Relaxed structures from a DFT study of CH2 adsorbed on Ir(111) precovered with 7.8 Cl per nm²

They can include metastable forms and reference structures, such as a clean host or a free molecule. Learned potentials proposed many of the starting structures, and made any amorphous part.

A slab (CCl8H2Ir96), relaxed in rev-vdW-DF2 with the first 64 atoms held:
107
Lattice="10.9144 0 0 -5.4572 9.4522 0 0 0 27.5" pbc="T T F"
Ir 1.364 0.788 6
Ir 4.093 0.788 6
Ir 6.822 0.788 6
Ir 9.55 0.788 6
Ir 0 3.151 6
Ir 2.729 3.151 6
Ir 5.457 3.151 6
Ir 8.186 3.151 6
Ir -1.364 5.514 6
Ir 1.364 5.514 6
Ir 4.093 5.514 6
Ir 6.822 5.514 6
Ir -2.729 7.877 6
Ir 0 7.877 6
Ir 2.729 7.877 6
Ir 5.457 7.877 6
Ir 0 0 8.228
Ir 2.729 0 8.228
Ir 5.457 0 8.228
Ir 8.186 0 8.228
Ir -1.364 2.363 8.228
Ir 1.364 2.363 8.228
Ir 4.093 2.363 8.228
Ir 6.822 2.363 8.228
Ir -2.729 4.726 8.228
Ir 0 4.726 8.228
Ir 2.729 4.726 8.228
Ir 5.457 4.726 8.228
Ir -4.093 7.089 8.228
Ir -1.364 7.089 8.228
Ir 1.364 7.089 8.228
Ir 4.093 7.089 8.228
Ir 0 1.575 10.456
Ir 2.729 1.575 10.456
Ir 5.457 1.575 10.456
Ir 8.186 1.575 10.456
Ir -1.364 3.938 10.456
Ir 1.364 3.938 10.456
Ir 4.093 3.938 10.456
Ir 6.822 3.938 10.456
Ir -2.729 6.301 10.456
Ir 0 6.301 10.456
Ir 2.729 6.301 10.456
Ir 5.457 6.301 10.456
Ir -4.093 8.665 10.456
Ir -1.364 8.665 10.456
Ir 1.364 8.665 10.456
Ir 4.093 8.665 10.456
Ir 1.364 0.788 12.684
Ir 4.093 0.788 12.684
Ir 6.822 0.788 12.684
Ir 9.55 0.788 12.684
Ir 0 3.151 12.684
Ir 2.729 3.151 12.684
Ir 5.457 3.151 12.684
Ir 8.186 3.151 12.684
Ir -1.364 5.514 12.684
Ir 1.364 5.514 12.684
Ir 4.093 5.514 12.684
Ir 6.822 5.514 12.684
Ir -2.729 7.877 12.684
Ir 0 7.877 12.684
Ir 2.729 7.877 12.684
Ir 5.457 7.877 12.684
Ir 5.46 0.015 14.88
Ir -1.355 2.366 14.906
Ir 4.092 2.376 14.892
Ir 0.012 4.719 14.934
Ir 2.726 4.721 14.941
Ir 5.452 4.719 14.854
Ir 8.185 4.704 14.881
Ir -4.078 7.086 14.938
Ir -1.363 7.081 14.878
Ir 1.377 7.075 14.884
Ir 4.106 7.103 14.93
Ir -5.439 9.448 14.903
Ir -2.714 9.439 14.935
Ir 2.724 9.451 14.907
Ir 6.829 2.322 14.998
Ir 1.371 2.354 14.957
Ir 6.801 3.971 17.037
Ir 0.033 6.28 17.041
Ir -1.363 8.641 17.044
Ir 1.385 8.648 17.03
Ir 0.032 1.578 17.066
Ir 2.752 1.572 17.082
Ir -1.376 3.936 17.085
Ir 4.105 3.959 17.056
Ir -2.715 6.269 17.085
Ir 2.749 6.316 17.128
Ir 5.47 6.305 17.062
Ir -4.063 8.643 17.148
Ir 4.117 8.636 17.073
Ir 1.368 3.925 17.158
Ir 5.481 1.598 17.342
Ir 8.149 1.591 17.302
C 6.849 1.619 18.881
Cl 9.718 0.827 19.038
Cl -0.065 7.846 18.984
Cl 5.454 4.809 19.05
Cl 3.886 1.544 19.199
Cl -2.027 5.079 19.151
Cl 2.911 6.708 19.423
H 6.864 0.713 19.506
H 6.857 2.527 19.5
Cl 1.259 3.774 19.46
Cl -3.988 8.474 19.462

A slab (CCl8H2Ir96), relaxed in rev-vdW-DF2 with the first 64 atoms held:
107
Lattice="10.9144 0 0 -5.4572 9.4522 0 0 0 27.5" pbc="T T F"
Ir 1.364 0.788 6
Ir 4.093 0.788 6
Ir 6.822 0.788 6
Ir 9.55 0.788 6
Ir 0 3.151 6
Ir 2.729 3.151 6
Ir 5.457 3.151 6
Ir 8.186 3.151 6
Ir -1.364 5.514 6
Ir 1.364 5.514 6
Ir 4.093 5.514 6
Ir 6.822 5.514 6
Ir -2.729 7.877 6
Ir 0 7.877 6
Ir 2.729 7.877 6
Ir 5.457 7.877 6
Ir 0 0 8.228
Ir 2.729 0 8.228
Ir 5.457 0 8.228
Ir 8.186 0 8.228
Ir -1.364 2.363 8.228
Ir 1.364 2.363 8.228
Ir 4.093 2.363 8.228
Ir 6.822 2.363 8.228
Ir -2.729 4.726 8.228
Ir 0 4.726 8.228
Ir 2.729 4.726 8.228
Ir 5.457 4.726 8.228
Ir -4.093 7.089 8.228
Ir -1.364 7.089 8.228
Ir 1.364 7.089 8.228
Ir 4.093 7.089 8.228
Ir 0 1.575 10.456
Ir 2.729 1.575 10.456
Ir 5.457 1.575 10.456
Ir 8.186 1.575 10.456
Ir -1.364 3.938 10.456
Ir 1.364 3.938 10.456
Ir 4.093 3.938 10.456
Ir 6.822 3.938 10.456
Ir -2.729 6.301 10.456
Ir 0 6.301 10.456
Ir 2.729 6.301 10.456
Ir 5.457 6.301 10.456
Ir -4.093 8.665 10.456
Ir -1.364 8.665 10.456
Ir 1.364 8.665 10.456
Ir 4.093 8.665 10.456
Ir 1.364 0.788 12.684
Ir 4.093 0.788 12.684
Ir 6.822 0.788 12.684
Ir 9.55 0.788 12.684
Ir 0 3.151 12.684
Ir 2.729 3.151 12.684
Ir 5.457 3.151 12.684
Ir 8.186 3.151 12.684
Ir -1.364 5.514 12.684
Ir 1.364 5.514 12.684
Ir 4.093 5.514 12.684
Ir 6.822 5.514 12.684
Ir -2.729 7.877 12.684
Ir 0 7.877 12.684
Ir 2.729 7.877 12.684
Ir 5.457 7.877 12.684
Ir 1.372 2.376 14.896
Ir 6.827 2.379 14.905
Ir -2.708 4.717 14.899
Ir 0.003 4.72 14.915
Ir 2.729 4.72 14.913
Ir 5.445 4.715 14.896
Ir -4.088 7.099 14.902
Ir -1.369 7.07 14.944
Ir 1.369 7.081 14.859
Ir 4.105 7.071 14.943
Ir -2.713 9.448 14.893
Ir 0.001 9.445 14.923
Ir 2.738 9.446 14.922
Ir 5.45 9.447 14.893
Ir -1.351 2.352 14.958
Ir 4.089 2.354 14.961
Ir 6.828 3.927 17.044
Ir -4.085 8.627 17.047
Ir 1.373 8.624 17.035
Ir -0.014 1.565 17.07
Ir 2.761 1.564 17.074
Ir 5.478 1.579 17.102
Ir 8.185 1.578 17.101
Ir -1.339 3.916 17.148
Ir -2.702 6.299 17.075
Ir 0.012 6.282 17.07
Ir 2.733 6.282 17.068
Ir 5.448 6.299 17.068
Ir -1.352 8.646 17.14
Ir 4.091 3.92 17.151
Ir 4.102 8.647 17.153
Ir 1.376 3.917 17.26
Cl 1.371 0.72 18.954
Cl 6.829 5.578 18.989
Cl 1.376 7.101 19.004
Cl 6.83 1.505 19.135
C 1.383 3.902 19.176
Cl -1.252 3.881 19.49
Cl 3.996 3.874 19.493
Cl -1.399 8.57 19.465
Cl 4.148 8.572 19.475
H 1.373 2.984 19.771
H 1.387 4.819 19.773

A slab (CCl8H2Ir96), relaxed in rev-vdW-DF2 with the first 64 atoms held:
107
Lattice="10.9144 0 0 -5.4572 9.4522 0 0 0 27.5" pbc="T T F"
Ir 1.364 0.788 6
Ir 4.093 0.788 6
Ir 6.822 0.788 6
Ir 9.55 0.788 6
Ir 0 3.151 6
Ir 2.729 3.151 6
Ir 5.457 3.151 6
Ir 8.186 3.151 6
Ir -1.364 5.514 6
Ir 1.364 5.514 6
Ir 4.093 5.514 6
Ir 6.822 5.514 6
Ir -2.729 7.877 6
Ir 0 7.877 6
Ir 2.729 7.877 6
Ir 5.457 7.877 6
Ir 0 0 8.228
Ir 2.729 0 8.228
Ir 5.457 0 8.228
Ir 8.186 0 8.228
Ir -1.364 2.363 8.228
Ir 1.364 2.363 8.228
Ir 4.093 2.363 8.228
Ir 6.822 2.363 8.228
Ir -2.729 4.726 8.228
Ir 0 4.726 8.228
Ir 2.729 4.726 8.228
Ir 5.457 4.726 8.228
Ir -4.093 7.089 8.228
Ir -1.364 7.089 8.228
Ir 1.364 7.089 8.228
Ir 4.093 7.089 8.228
Ir 0 1.575 10.456
Ir 2.729 1.575 10.456
Ir 5.457 1.575 10.456
Ir 8.186 1.575 10.456
Ir -1.364 3.938 10.456
Ir 1.364 3.938 10.456
Ir 4.093 3.938 10.456
Ir 6.822 3.938 10.456
Ir -2.729 6.301 10.456
Ir 0 6.301 10.456
Ir 2.729 6.301 10.456
Ir 5.457 6.301 10.456
Ir -4.093 8.665 10.456
Ir -1.364 8.665 10.456
Ir 1.364 8.665 10.456
Ir 4.093 8.665 10.456
Ir 1.364 0.788 12.684
Ir 4.093 0.788 12.684
Ir 6.822 0.788 12.684
Ir 9.55 0.788 12.684
Ir 0 3.151 12.684
Ir 2.729 3.151 12.684
Ir 5.457 3.151 12.684
Ir 8.186 3.151 12.684
Ir -1.364 5.514 12.684
Ir 1.364 5.514 12.684
Ir 4.093 5.514 12.684
Ir 6.822 5.514 12.684
Ir -2.729 7.877 12.684
Ir 0 7.877 12.684
Ir 2.729 7.877 12.684
Ir 5.457 7.877 12.684
Ir 2.747 0.001 14.871
Ir 5.459 0.008 14.941
Ir 1.38 2.369 14.876
Ir 9.551 2.351 14.918
Ir -0.005 4.727 14.879
Ir 2.745 4.716 14.941
Ir -1.365 7.08 14.879
Ir 1.376 7.092 14.857
Ir 4.097 7.106 14.946
Ir 6.817 7.084 14.913
Ir 2.715 9.449 14.893
Ir 5.449 9.439 14.875
Ir 4.111 2.368 14.968
Ir 6.826 2.366 14.985
Ir 5.467 4.704 14.952
Ir 8.18 4.719 14.959
Ir 0.016 1.563 17.013
Ir 0.013 6.298 17.011
Ir -4.075 8.666 17.014
Ir 8.221 1.529 17.092
Ir 2.754 1.579 17.065
Ir -1.343 3.938 17.091
Ir 1.356 3.945 17.082
Ir -2.712 6.3 17.102
Ir 2.7 6.288 17.056
Ir 5.469 6.325 17.132
Ir -1.35 8.635 17.075
Ir 1.361 8.637 17.058
Ir 5.461 1.548 17.166
Ir 4.084 3.945 17.164
Ir 6.85 3.955 17.172
Ir 4.124 8.602 17.355
C 4.942 7.304 18.827
Cl 1.475 0.847 19.007
Cl -0.04 3.903 19.144
Cl 1.414 7.119 19.063
Cl 8.868 0.6 19.208
Cl -2.091 7.437 19.153
Cl 5.379 1.16 19.435
Cl 3.726 4.067 19.443
H 5.735 7.761 19.436
Cl 7.133 4.048 19.462
H 4.178 6.819 19.45

A slab (CCl8H2Ir96), relaxed in rev-vdW-DF2 with the first 64 atoms held:
107
Lattice="10.9144 0 0 -5.4572 9.4522 0 0 0 27.5" pbc="T T F"
Ir 1.364 0.788 6
Ir 4.093 0.788 6
Ir 6.822 0.788 6
Ir 9.55 0.788 6
Ir 0 3.151 6
Ir 2.729 3.151 6
Ir 5.457 3.151 6
Ir 8.186 3.151 6
Ir -1.364 5.514 6
Ir 1.364 5.514 6
Ir 4.093 5.514 6
Ir 6.822 5.514 6
Ir -2.729 7.877 6
Ir 0 7.877 6
Ir 2.729 7.877 6
Ir 5.457 7.877 6
Ir 0 0 8.228
Ir 2.729 0 8.228
Ir 5.457 0 8.228
Ir 8.186 0 8.228
Ir -1.364 2.363 8.228
Ir 1.364 2.363 8.228
Ir 4.093 2.363 8.228
Ir 6.822 2.363 8.228
Ir -2.729 4.726 8.228
Ir 0 4.726 8.228
Ir 2.729 4.726 8.228
Ir 5.457 4.726 8.228
Ir -4.093 7.089 8.228
Ir -1.364 7.089 8.228
Ir 1.364 7.089 8.228
Ir 4.093 7.089 8.228
Ir 0 1.575 10.456
Ir 2.729 1.575 10.456
Ir 5.457 1.575 10.456
Ir 8.186 1.575 10.456
Ir -1.364 3.938 10.456
Ir 1.364 3.938 10.456
Ir 4.093 3.938 10.456
Ir 6.822 3.938 10.456
Ir -2.729 6.301 10.456
Ir 0 6.301 10.456
Ir 2.729 6.301 10.456
Ir 5.457 6.301 10.456
Ir -4.093 8.665 10.456
Ir -1.364 8.665 10.456
Ir 1.364 8.665 10.456
Ir 4.093 8.665 10.456
Ir 1.364 0.788 12.684
Ir 4.093 0.788 12.684
Ir 6.822 0.788 12.684
Ir 9.55 0.788 12.684
Ir 0 3.151 12.684
Ir 2.729 3.151 12.684
Ir 5.457 3.151 12.684
Ir 8.186 3.151 12.684
Ir -1.364 5.514 12.684
Ir 1.364 5.514 12.684
Ir 4.093 5.514 12.684
Ir 6.822 5.514 12.684
Ir -2.729 7.877 12.684
Ir 0 7.877 12.684
Ir 2.729 7.877 12.684
Ir 5.457 7.877 12.684
Ir 6.826 2.334 14.848
Ir 2.752 0 14.901
Ir -1.354 2.359 14.926
Ir 1.368 2.379 14.904
Ir 4.089 2.36 14.924
Ir -2.721 4.713 14.921
Ir -0.01 4.722 14.895
Ir 2.748 4.721 14.893
Ir 5.46 4.711 14.921
Ir -4.09 7.088 14.873
Ir 1.37 7.097 14.911
Ir 0.014 9.431 14.944
Ir 2.727 9.432 14.94
Ir 5.446 9.45 14.894
Ir -1.356 7.077 14.955
Ir 4.091 7.077 14.96
Ir 1.37 3.931 17.04
Ir 6.829 3.887 17.049
Ir -4.085 8.648 17.011
Ir 8.225 1.55 17.124
Ir 0.006 1.583 17.079
Ir 2.74 1.583 17.081
Ir 5.44 1.556 17.126
Ir 4.103 3.928 17.144
Ir -2.737 6.296 17.091
Ir -0.024 6.299 17.074
Ir 2.768 6.296 17.08
Ir 5.484 6.294 17.092
Ir -1.375 8.662 17.144
Ir 4.122 8.661 17.147
Ir -1.356 3.932 17.158
Ir 1.374 8.646 17.194
C 6.835 2.224 18.455
H 6.835 3.407 18.802
Cl 1.37 5.495 18.949
Cl 1.373 1.438 19.09
Cl 6.829 6.334 19.119
Cl -1.634 8.616 19.434
Cl 4.387 8.619 19.437
H 6.84 1.8 19.476
Cl -1.39 3.878 19.479
Cl 4.14 3.882 19.47
Cl 1.376 8.64 19.49

A slab (CCl8H2Ir96), relaxed in rev-vdW-DF2 with the first 64 atoms held:
107
Lattice="10.9144 0 0 -5.4572 9.4522 0 0 0 27.5" pbc="T T F"
Ir 1.364 0.788 6
Ir 4.093 0.788 6
Ir 6.822 0.788 6
Ir 9.55 0.788 6
Ir 0 3.151 6
Ir 2.729 3.151 6
Ir 5.457 3.151 6
Ir 8.186 3.151 6
Ir -1.364 5.514 6
Ir 1.364 5.514 6
Ir 4.093 5.514 6
Ir 6.822 5.514 6
Ir -2.729 7.877 6
Ir 0 7.877 6
Ir 2.729 7.877 6
Ir 5.457 7.877 6
Ir 0 0 8.228
Ir 2.729 0 8.228
Ir 5.457 0 8.228
Ir 8.186 0 8.228
Ir -1.364 2.363 8.228
Ir 1.364 2.363 8.228
Ir 4.093 2.363 8.228
Ir 6.822 2.363 8.228
Ir -2.729 4.726 8.228
Ir 0 4.726 8.228
Ir 2.729 4.726 8.228
Ir 5.457 4.726 8.228
Ir -4.093 7.089 8.228
Ir -1.364 7.089 8.228
Ir 1.364 7.089 8.228
Ir 4.093 7.089 8.228
Ir 0 1.575 10.456
Ir 2.729 1.575 10.456
Ir 5.457 1.575 10.456
Ir 8.186 1.575 10.456
Ir -1.364 3.938 10.456
Ir 1.364 3.938 10.456
Ir 4.093 3.938 10.456
Ir 6.822 3.938 10.456
Ir -2.729 6.301 10.456
Ir 0 6.301 10.456
Ir 2.729 6.301 10.456
Ir 5.457 6.301 10.456
Ir -4.093 8.665 10.456
Ir -1.364 8.665 10.456
Ir 1.364 8.665 10.456
Ir 4.093 8.665 10.456
Ir 1.364 0.788 12.684
Ir 4.093 0.788 12.684
Ir 6.822 0.788 12.684
Ir 9.55 0.788 12.684
Ir 0 3.151 12.684
Ir 2.729 3.151 12.684
Ir 5.457 3.151 12.684
Ir 8.186 3.151 12.684
Ir -1.364 5.514 12.684
Ir 1.364 5.514 12.684
Ir 4.093 5.514 12.684
Ir 6.822 5.514 12.684
Ir -2.729 7.877 12.684
Ir 0 7.877 12.684
Ir 2.729 7.877 12.684
Ir 5.457 7.877 12.684
Ir 5.479 0.007 14.939
Ir 8.187 0.006 14.887
Ir -1.361 2.364 14.904
Ir 4.098 2.363 14.876
Ir 0.002 4.7 14.946
Ir 2.721 4.728 14.912
Ir 5.46 4.716 14.872
Ir 8.194 4.707 14.92
Ir -4.085 7.087 14.919
Ir -1.364 7.08 14.852
Ir 1.361 7.072 14.877
Ir 4.11 7.094 14.931
Ir -5.443 9.449 14.89
Ir -2.713 9.448 14.919
Ir 6.832 2.335 15.01
Ir 1.371 2.354 14.956
Ir 4.085 3.953 17.029
Ir -2.699 6.308 17.043
Ir -0.004 6.282 17.047
Ir -1.342 8.628 17.046
Ir 4.146 8.641 17.046
Ir 0.042 1.578 17.063
Ir 2.758 1.569 17.076
Ir -1.371 3.93 17.143
Ir 1.389 3.932 17.145
Ir 6.794 3.983 17.08
Ir 2.736 6.292 17.085
Ir 5.449 6.293 17.091
Ir 1.383 8.602 17.062
Ir -4.069 8.655 17.14
Ir 8.126 1.577 17.281
Ir 5.473 1.592 17.357
C 6.847 1.61 18.883
Cl 9.703 0.786 18.985
Cl -1.255 7.144 19.023
Cl 5.961 5.117 19.148
Cl 2.162 7.491 19.148
Cl 3.906 1.524 19.196
Cl 1.69 4 19.436
H 6.853 0.707 19.509
H 6.876 2.522 19.494
Cl -1.564 3.965 19.459
Cl -4.085 8.614 19.467

A slab (Cl8Ir96), relaxed in rev-vdW-DF2 with the first 64 atoms held:
104
Lattice="10.9144 0 0 -5.4572 9.4522 0 0 0 27.5" pbc="T T F"
Ir 1.364 0.788 6
Ir 4.093 0.788 6
Ir 6.822 0.788 6
Ir 9.55 0.788 6
Ir 0 3.151 6
Ir 2.729 3.151 6
Ir 5.457 3.151 6
Ir 8.186 3.151 6
Ir -1.364 5.514 6
Ir 1.364 5.514 6
Ir 4.093 5.514 6
Ir 6.822 5.514 6
Ir -2.729 7.877 6
Ir 0 7.877 6
Ir 2.729 7.877 6
Ir 5.457 7.877 6
Ir 0 0 8.228
Ir 2.729 0 8.228
Ir 5.457 0 8.228
Ir 8.186 0 8.228
Ir -1.364 2.363 8.228
Ir 1.364 2.363 8.228
Ir 4.093 2.363 8.228
Ir 6.822 2.363 8.228
Ir -2.729 4.726 8.228
Ir 0 4.726 8.228
Ir 2.729 4.726 8.228
Ir 5.457 4.726 8.228
Ir -4.093 7.089 8.228
Ir -1.364 7.089 8.228
Ir 1.364 7.089 8.228
Ir 4.093 7.089 8.228
Ir 0 1.575 10.456
Ir 2.729 1.575 10.456
Ir 5.457 1.575 10.456
Ir 8.186 1.575 10.456
Ir -1.364 3.938 10.456
Ir 1.364 3.938 10.456
Ir 4.093 3.938 10.456
Ir 6.822 3.938 10.456
Ir -2.729 6.301 10.456
Ir 0 6.301 10.456
Ir 2.729 6.301 10.456
Ir 5.457 6.301 10.456
Ir -4.093 8.665 10.456
Ir -1.364 8.665 10.456
Ir 1.364 8.665 10.456
Ir 4.093 8.665 10.456
Ir 1.364 0.788 12.684
Ir 4.093 0.788 12.684
Ir 6.822 0.788 12.684
Ir 9.55 0.788 12.684
Ir 0 3.151 12.684
Ir 2.729 3.151 12.684
Ir 5.457 3.151 12.684
Ir 8.186 3.151 12.684
Ir -1.364 5.514 12.684
Ir 1.364 5.514 12.684
Ir 4.093 5.514 12.684
Ir 6.822 5.514 12.684
Ir -2.729 7.877 12.684
Ir 0 7.877 12.684
Ir 2.729 7.877 12.684
Ir 5.457 7.877 12.684
Ir 2.749 0.002 14.88
Ir 5.455 0.006 14.945
Ir 8.167 0.005 14.89
Ir 1.38 2.369 14.88
Ir 9.548 2.359 14.914
Ir -0.002 4.729 14.879
Ir 2.74 4.718 14.946
Ir -4.087 7.092 14.916
Ir -1.361 7.082 14.876
Ir 1.37 7.089 14.859
Ir 4.091 7.093 14.924
Ir 5.459 9.444 14.872
Ir 4.104 2.364 14.975
Ir 6.823 2.366 14.981
Ir 5.465 4.703 14.954
Ir 8.186 4.72 14.96
Ir 0.014 1.572 17.003
Ir 0.019 6.297 17.013
Ir 8.202 1.547 17.102
Ir 2.748 1.571 17.076
Ir -1.342 3.943 17.093
Ir 1.357 3.948 17.085
Ir -2.725 6.305 17.102
Ir 2.747 6.306 17.08
Ir 5.462 6.319 17.072
Ir -4.114 8.639 17.056
Ir -1.353 8.63 17.08
Ir 1.354 8.637 17.057
Ir 4.099 8.649 17.1
Ir 5.458 1.546 17.17
Ir 4.081 3.95 17.168
Ir 6.852 3.948 17.171
Cl 1.479 0.759 18.999
Cl 8.988 0.478 19.137
Cl -0.018 3.91 19.141
Cl 1.563 7.138 19.071
Cl -1.998 7.411 19.146
Cl 5.417 1.176 19.442
Cl 3.778 4.119 19.445
Cl 7.122 4.109 19.452
